DFT results

Formula & Space group & Case & Theory & Remark & Result & lab value \\
\hline
hexagonal Ga$_3$CoLa$_3$Ge$_2$(10$\bar{1}$0) slab & P$\bar{6}$2m & 18.6 Å film & PBEsol & - & computed band gap E$_g$ 0.00 eV & - \\
monoclinic PtIrBaS$_2$O$_4$ & C2 & - & SevenNet-0 (machine-learned potential) & - & θ$_D$ from the mean sound velocity 217.5 K & - \\
trigonal TiTa$_2$C$_3$ & P$\bar{3}$m1 & N at the C position (site 4 of 4), 1 in 24 & SCAN+rVV10 & - & density of states within about 0.4 eV of the Fermi energy 0.274 states/eV per atom & - \\
rhombohedral Ti$_3$ZrLu$_4$O$_{14}$ & R$\bar{3}$m & - & MACE-MPA-0 (machine-learned potential) & doubtful: the cell and its end members may not have kept one structure & mixing enthalpy with respect to Fd$\bar{3}$m Lu$_2$Ti$_2$O$_7$ and Fd$\bar{3}$m Lu$_2$Zr$_2$O$_7$ -1.944 meV per atom & - \\
tetragonal Pd$_2$Ca$_3$(100) slab & P4/mbm & 15.4 Å film & r2SCAN & doubtful & density of states within about 0.2 eV of the Fermi energy 0.412 states/eV per atom & - \\
monoclinic InRbAs & C2/m & Pb at the In position, 1 in 12 & HSE06 & - & computed largest gap near E$_F$ 0.393 eV; computed ε(lowest unoccupied) − ε(highest occupied) 0.000 eV & - \\
cubic ZnNiPd$_2$ & Fm$\bar{3}$m & Au at the Pd position, 1 in 16 & WC & - & density of states within about 0.4 eV of the Fermi energy 1.259 states/eV per atom; spin polarization near the Fermi level -48.06 %; total spin magnetic moment of the cell 4.182 μ_B; maximum site-projected spin moment 0.502 μ_B & - \\
α-lithium oxide & - & Ir at the Li position, 1 in 32 & HSE06 & - & total spin magnetic moment of the cell 2 μ_B; maximum site-projected spin moment 1.463 μ_B & - \\
thortveitite-type scandium disilicate & - & vanadium at the Si position, 1 in 8 & r2SCAN+rVV10 & - & computed ε(lowest unoccupied) − ε(highest occupied) 0.846 eV & - \\
tetragonal Cd$_3$SeTe$_2$ & P$\bar{4}$m2 & I at the Te position (site 2 of 3), 1 in 8 & HSE06 & - & computed largest gap near E$_F$ 1.081 eV; computed ε(lowest unoccupied) − ε(highest occupied) 0.000 eV & - \\
orthorhombic Ag$_2$SbBS$_4$ & Pmn2$_1$ & neutral B vacancy, 32-atom cell, from the pure elements & GAM & doubtful: it includes the strain energy of another functional's geometry & E$_f$ 1.46 eV & - \\
Cu & Fm-3m & Mo substituting for Cu, 1 in 27 & OFR2 & doubtful: it includes the strain energy of another functional's geometry & substitution energy 2.15 eV & - \\
cubic vanadium(001) slab & Pm$\bar{3}$n & 4.1 Å film & r2SCAN & - & specific surface energy 2.93 J m⁻² & V (bcc, Im-3m): mean surface energy 2.5 J/m² \\
hexagonal Mo$_3$Rb$_2$As$_3$ & P$\bar{6}$m2 & neutral Rb vacancy (site 1 of 2), 32-atom cell & r2SCAN+rVV10 & - & density of states within about 0.4 eV of the Fermi energy 0.573 states/eV per atom & - \\
tetragonal AuPt$_{12}$Sb$_3$ & P4/mmm & neutral Pt vacancy (site 1 of 5), 32-atom cell, from the pure elements & PBEsol & - & E$_f$ 1.03 eV & - \\
orthorhombic V$_5$Ge(100) slab & Cmmm & 10.3 Å film & BLYP & - & electron work function 3.99 eV & - \\